Simulation summary

Task: estimate the r2SCAN result for Sm2Ru3Sn5 [I-43m].
Answer: plasma frequency 2.12 eV, rms Fermi velocity 2.17 ×10⁵ m/s, resistivity times mean free path 27.1 ×10⁻¹⁶ Ω m² and spin polarisation of current -3 %

Task: estimate the r2SCAN result for Mg4In5Bi [Pmmm].
Answer: colour CIELAB (L*) 94, colour CIELAB (a*) 0.00, colour CIELAB (b*) -1 and colour CIELAB (C*) 1

Q: What does r2SCAN+rVV10 give for CsCuAm₂S₄ [Cmcm]?
A: The magnetisation is 0.70 T and the spin polarisation at Fermi level is 100 %.

Q: What does r2SCAN+U give for SrTi₃(BO₃)₄ [C2]?
A: The energy above hull is 14 meV/atom and the density is 3.69 g/cm³.

Q: What does r2SCAN+rVV10 give for C₁₃H₁₂N₂O [P1̄]?
A: The mean electron mass is 4.60 electron masses.

Task: estimate the r2SCAN result for β1-NdMg₃.
Answer: states at the Fermi level 0.45 per eV per atom

Task: estimate the r2SCAN+U result for BaCo(CO₃)₂ [P1̄].
Answer: electrons per atom (filled shells, Ba 5p) 6.0, band centre from the valence band top (filled shells, Ba 5p) -11.10 eV, electrons per atom (filled shells, Co 3d) 7.2, band centre from the valence band top (filled shells, Co 3d) -2.45 eV, electrons per atom (filled shells, C 2p) 1.4 and band centre from the valence band top (filled shells, C 2p) -6.56 eV

Q: What does r2SCAN+rVV10 give for LaBiS [I4/mmm]?
A: The states at the Fermi level per eV per atom of its element (La 5d) is 0.075, the states at the Fermi level per eV per atom of its element (La 4f) is 0.013, the states at the Fermi level per eV per atom of its element (Bi 6s) is 0.023, the states at the Fermi level per eV per atom of its element (Bi 6p) is 0.14 and the states at the Fermi level per eV per atom of its element (S 3p) is 0.007.

Task: estimate the r2SCAN result for MgRh₅Zn₆ [Immm].
Answer: mean Bader basin volume (Mg) 5.3 Å³, mean Bader basin volume (Rh) 17.5 Å³ and mean Bader basin volume (Zn) 11.8 Å³

Q: What does r2SCAN give for TaV₂C₂ [R3̄m]?
A: The nearest neighbours (V–C) is 2.02 Å and the nearest neighbours (Ta–C) is 2.22 Å.

Q: What does r2SCAN give for MgPd₃B [Cc]?
A: The energy of formation is -0.49 eV per atom.

Task: estimate the r2SCAN result for BaMg₄Sn₃ [P4/mmm].
Answer: mean Bader basin volume (Ba) 29.8 Å³, mean Bader basin volume (Mg) 8.4 Å³ and mean Bader basin volume (Sn) 53.6 Å³

Task: estimate the r2SCAN+U+rVV10 result for RbKCoBr₄ [P2₁/m].
Answer: net moment 0.00 μB per atom

Task: estimate the r2SCAN result for YScAu₄Al₂ [R3̄m].
Answer: resistivity times mean free path along worst axis 15.0 ×10⁻¹⁶ Ω m²

Q: What does r2SCAN give for In₂AlCrSe₆ [C2/c]?
A: The calculated least direct gap is 1.00 eV.

Task: estimate the r2SCAN+rVV10 result for BaIn₂SnBi₂ [Pmc2₁].
Answer: nearest neighbours (In–Bi) 3.01 Å, nearest neighbours (Sn–Bi) 3.10 Å, nearest neighbours (In–In) 3.49 Å and nearest neighbours (Ba–In) 3.54 Å